{"formula": "HfO3", "sg": "Cmcm, #63", "xc": "N12", "me* [m0]": 1.05}
{"formula": "C4H5I3O3", "sg": "P-1, #2", "case": "under 6 GPa pressure", "xc": "PBEsol+D3(BJ)", "me* [m0]": 0.79}
{"formula": "CaCdMo2O8", "sg": "I-4, #82", "xc": "LDA", "me* [m0]": 1.11}
{"formula": "RuCu2O2F4", "sg": "C2/m, #12", "xc": "r2SCAN", "me* [m0]": 1.52}
{"formula": "bismuth tungsten oxide (Bi2WO6)", "sg": "Aea2, #41", "case": "(100)-plane biaxial strain: +1%", "xc": "HSE06", "me* [m0]": 1.19}
{"formula": "Rb2KI3Br6", "sg": "C2/m, #12", "xc": "mBEEF", "me* [m0]": 1.05}
{"formula": "GaAl4P4As", "sg": "R3m", "case": "+1.2% shear strain between [0001] and [11-20]", "xc": "PBEsol", "remark": "doubtful", "me* [m0]": 0.33}
{"formula": "scandium oxyiodide (ScOI)", "sg": "C2/m, #12", "case": "(100)-plane biaxial strain: -1%", "xc": "r2SCAN+D3(BJ)", "me* [m0]": 1.56}
{"formula": "K2Sb2SSe3", "sg": "P1", "case": "at 2 GPa", "xc": "HSE06", "me* [m0]": 0.35}
{"formula": "barium aluminum niobate (Ba2AlNbO6)", "sg": "Fm-3m, #225", "case": "+2% biaxial (111) strain at constant perpendicular cell length", "xc": "HSE06", "remark": "doubtful: the result may have an error that comes from the set-up or the analysis", "me* [m0]": 1.05}
{"formula": "scheelite lutetium orthoniobate", "case": "+2.4% biaxial (001) strain at constant perpendicular cell length", "xc": "PBEsol", "me* [m0]": 2.01}
{"formula": "LiGeBiSe3", "sg": "P3m1", "xc": "MS2", "me* [m0]": 0.25}
{"formula": "layered lithium niobite", "case": "-3.6% axial strain along [11-20] at fixed cross-section", "xc": "HSE06", "me* [m0]": 1.31}
{"formula": "MgNbRuAl", "sg": "F-43m, #216", "xc": "HSE06", "me* [m0]": 0.32}
{"formula": "K5Br4I", "sg": "C2/m, #12", "case": "constrained to the Tl5Br4I lattice", "xc": "PBEsol", "me* [m0]": 0.36}
{"formula": "NaLaIn2I6", "sg": "R3, #146", "case": "-3% [0001] uniaxial strain", "xc": "PBEsol", "remark": "doubtful: two programs disagree under PBEsol", "me* [m0]": 3.44}
{"formula": "thortveitite-type scandium pyrosilicate", "case": "under 7.5 GPa pressure", "xc": "HSE06", "me* [m0]": 1.71}
{"formula": "C16H24I4CuN2", "sg": "C2, #5", "xc": "rVV10", "remark": "doubtful: the gap is so narrow that the bands may be inverted", "me* [m0]": 5.60}
{"formula": "Zn2InPN4", "sg": "I-4, #82", "xc": "r2SCAN", "me* [m0]": 0.26}
{"formula": "ScCsSe2", "sg": "R-3m, #166", "xc": "PBEsol", "me* [m0]": 0.50}
{"formula": "C2H6Zn", "sg": "P21/c, #14", "case": "under 2 GPa pressure", "xc": "r2SCAN+rVV10", "me* [m0]": 0.91}
{"formula": "C6H2Br2N2O", "sg": "P212121", "xc": "r2SCAN+D3(BJ)", "me* [m0]": 4.10}
{"formula": "C4H5ClN2O4", "sg": "P21/c", "case": "at 1.5 GPa", "xc": "LDA", "remark": "doubtful: the result may have an error that comes from the set-up or the analysis", "me* [m0]": 4.15}
{"formula": "Cd2Mg6S5Te3", "sg": "P3m1, #156", "case": "(0001)-plane biaxial strain: +1%", "xc": "TASK", "me* [m0]": 0.40}